Simulation summary

double perovskite Ca2InNbO6
functional: HSE06+D3
static dielectric constant: 24.7
measured: Ca(In0.5Nb0.5)O3 (alloy, perovskite): static permittivity = 30 (ceramic, microwave frequency)